| compound | system | theory | remark | lower limit of log10 of the uptake rate on Ru(0001) over that on nitrided HfO2 (150 °C) | lower limit of log10 of the uptake rate on Ru(0001) over that on nitrided HfO2 (250 °C) | upper limit of log10 of the uptake rate on Ru(0001) over that on nitrided HfO2 (150 °C) | upper limit of log10 of the uptake rate on Ru(0001) over that on nitrided HfO2 (250 °C) |
|---|---|---|---|---|---|---|---|
| bare Ru(0001) versus aminated monoclinic HfO2(001), with 3.8 bridging NH2 and 3.8 bridging OH per nm² | initial uptake of tricarbonyl(trimethylenemethane)ruthenium with no inhibitor, precursor at 10 Pa | transition-state theory on r²SCAN+rVV10 (no better than guessing on published processes) | this method missed its lab check on sticking probabilities; first steps on ideal surfaces, not a film's selectivity; the limits are for a further step that takes 1 s or no time; the slab has a lower form; this approach missed its lab check on selectivity; uptake on Ru(0001) may be too high; uptake on nitrided HfO2 may be too low | 14.9 | 12.8 | 16.3 | 13.9 |